crystal & symmetry & system & method & electronic DOS in a window of about ±0.2 eV centered on the Fermi energy [states/eV per atom] \\
\hline
TaTi4C5 & I4/m & (001) surface, 4.3 Å film & r2SCAN & 0.317 \\